Calculations on rhombohedral indium monoselenide (+3.38% shear deformation between [1-100] and [11-20]) with PET-OMat-S+D3(BJ) (machine-learned potential) yield a lowest zone-center optical phonon frequency (negative if imaginary) of 28.67 cm⁻¹. With PBEsol, we obtain for Ru2PtPd in P4/mmm, tetragonal (using the Fe2PtPd cell parameters) a lowest zone-center optical phonon frequency (negative if imaginary) of 134.4 cm⁻¹. Calculations on Rh2MnAl in P4/mmm, tetragonal with PBEsol yield a lowest zone-center optical phonon frequency (negative if imaginary) of 141.9 cm⁻¹. Calculations on NiAs-type SnCu in P63/mmc, hexagonal (+4.5% shear deformation between [0001] and [11-20]) with optB88-vdW yield a lowest zone-center optical phonon frequency (negative if imaginary) of 85.14 cm⁻¹. With PET-OMat-S (machine-learned potential), we obtain for AuGa5Te8 in P-42m, tetragonal a lowest zone-center optical phonon frequency (negative if imaginary) of 24.77 cm⁻¹, a mean phonon thermal conductivity κph at a temperature of 300 K of 0.810 W/m·K, a κ_lat ⊥ c at room temperature of 1.046 W/m·K, a lattice thermal conductivity κL along c at room temperature of 0.338 W/m·K and an isotopically pure lattice thermal conductivity κ_pure at room temperature, averaged over x, y and z of 0.817 W/m·K. With r²SCAN, we obtain for zircon-type lanthanum vanadate (under 4.5 GPa) a lowest zone-center optical phonon frequency (negative if imaginary) of 37.60 cm⁻¹, a mean high-frequency relative permittivity of 3.989, an orientationally averaged refractive index in the long-wavelength limit of 1.997 and an optical anisotropy Δn (ne − no) of 0.194. Calculations on Mg3Zn5S7Se in P3m1 with PBEsol yield a lowest zone-center optical phonon frequency (negative if imaginary) of 25.09 cm⁻¹, a mean high-frequency relative permittivity of 5.432, a mean phonon thermal conductivity κph at a temperature of 300 K of 10.30 W/m·K, a κ_lat ⊥ c at room temperature of 12.51 W/m·K, a lattice thermal conductivity κL along c at room temperature of 5.884 W/m·K and an isotopically pure lattice thermal conductivity κ_pure at room temperature, averaged over x, y and z of 10.71 W/m·K. With PBEsol, we obtain for silver indium telluride in R3m, rhombohedral a lowest zone-center optical phonon frequency (negative if imaginary) of 25.44 cm⁻¹. Calculations on Au2In in Fd-3m, cubic with r²SCAN yield a lowest zone-center optical phonon frequency (negative if imaginary) of -57.79 cm⁻¹. Calculations on 3C-silicon carbide (+0.5% (110) biaxial strain) with r²SCAN yield a lowest zone-center optical phonon frequency (negative if imaginary) of 786.2 cm⁻¹. With CHGNet 0.3.0 (machine-learned potential), we obtain for AuAg2 in C2/m, monoclinic (biaxially strained by -2.25% in the (001) plane, cell otherwise fixed) a lowest zone-center optical phonon frequency (negative if imaginary) of 48.17 cm⁻¹. With PBEsol, we obtain for Ti4NbWAl6 in C2/m a lowest zone-center optical phonon frequency (negative if imaginary) of 80.00 cm⁻¹. With MACE-MPA-0 (machine-learned potential), we obtain for MgCd2Hg2Se5 in I-4m2, tetragonal (-2.4% [110] uniaxial strain) a lowest zone-center optical phonon frequency (negative if imaginary) of 15.61 cm⁻¹. With PBEsol, we obtain for Ga2PBi in P-4m2 a lowest zone-center optical phonon frequency (negative if imaginary) of 48.44 cm⁻¹, a mean phonon thermal conductivity κph at a temperature of 300 K of 9.489 W/m·K, a lattice thermal conductivity κL along c at room temperature of 8.422 W/m·K and an isotopically pure lattice thermal conductivity κ_pure at room temperature, averaged over x, y and z of 9.588 W/m·K. With r²SCAN, we obtain for SrMgNI in P-3m1 a lowest zone-center optical phonon frequency (negative if imaginary) of 44.45 cm⁻¹. Calculations on LiScBr4 in P2/m with rVV10 yield a lowest zone-center optical phonon frequency (negative if imaginary) of 65.78 cm⁻¹.